Computed values

reaction HfCp2Cl* → HfCpCl* + (Cp)* on Si-terminated HfSi(210) (axes b < c < a) / rev-vdW-DF2 (remark: this method puts whole depositions too far uphill) / energy of reaction with all species adsorbed separately -0.48 eV
CH₃OH* → CH₂OH* + H* on Ru(0001) precovered with 1.3 dmbd nm⁻², 1.59 nm² cell, dmbd: 2,3-dimethylbutadiene / RPBE//rev-vdW-DF2 (remark: not checked against measurements) / energy of reaction with all species adsorbed separately 0.07 eV
gas-phase ligand exchange Rh(acac)(cod) + SiH(CH3)3 → RhH(cod) + Si(CH3)3(OC(CH3)(CHC(CH3)(O))), acac: acetylacetonate, cod: 1,5-cyclooctadiene / transition-state theory with Eckart tunneling on ωB97M-V//ωB97X-D3(BJ) (remark: not checked against measurements) / log10(k∞/k_coll) at 100 °C -18.9 / log10(k∞/k_coll) at 200 °C -16.3 / log10(k∞/k_coll) at 300 °C -14.6 / log10(k∞/k_coll) at 400 °C -13.3
AlN, cobalt-on-aluminum substitution (Co_Al), overall spin moment 5 μB when the defect charge is +1, 4 μB when it is 0 / r²SCAN (remark: such energies were too low in their lab check) / vertical PL energy, conduction band electron captured by the defect at q = +1 3.84 eV / optical ionization energy (vertical) for electron detrapping from charge 0 4.84 eV / vertical emission energy for radiative capture of a hole by the defect in charge state 0 0.07 eV / vertical hole photoionization energy of the defect in charge state +1 1.06 eV
a Si dangling bond (backed by three Si) near the interface of HfO2 on Si(001), 0.7 Å into the Si from interface 2, the lower (001) face of Si against HfO2, total charge 0, reaction: Si-F + H2O → Si-OH + HF / r2SCAN+rVV10 (remark: one path at one site in one model; an end point may not be fully relaxed; the path dips below its start; not checked against measurements) / initial-state energy EIS referenced to the isolated neutral passivated dangling bond and H₂O(g) -1.03 eV
Pt adatom on a freestanding GaSe monolayer / r2SCAN+rVV10 + spin-orbit coupling (remark: the same atoms are lower as another defect; such values missed their lab check) / charge-state transition level (1-/2-) referenced to the VBM 2.67 eV / charge-state transition level (1-/2-) under the CBM -0.10 eV / absolute (-1/-2) transition level (vacuum level = 0) -3.39 eV
Mn substituting for Al at the coincidence interface of RuAl(110) with O-terminated α-quartz SiO2(0001), one solute atom per 1.26 nm², matched at 10:6 surface cells, rotated by 0°, SiO2 strained by 1.1% and -1% / r²SCAN (remark: not checked against measurements; an idealized interface, with no sites tried inside the SiO2; the partner has distorted; the host has moments that may be an artifact; the interface was relaxed in a higher electronic state) / impurity segregation energy at the most favourable site with respect to a substitutional lattice site in bulk RuAl (negative = exothermic) -0.25 eV
monoclinic ZrO2 (P21/c), Si on Zr's site, neutral, Si relaxed off the site / r²SCAN / interatomic distance between Si and the closest of the oxygen atoms neighboring it or its unrelaxed position 1.64 Å / stretching constant k(Si–O) for the nearest O among atoms neighboring Si or its starting site 20.0 eV/Å² / d(Si–O) for the 2nd closest O neighboring Si or its starting site 1.66 Å / Si–O bond-stretching force constant k (2nd closest O among the neighbours of Si and of its original site) 17.7 eV/Å² / interatomic distance from Si to its 3rd nearest O among the neighbours of Si and of its original site 1.69 Å / Si–O bond-stretching force constant (3rd closest O atom among the neighbours of Si and of its original site) 13.5 eV/Å²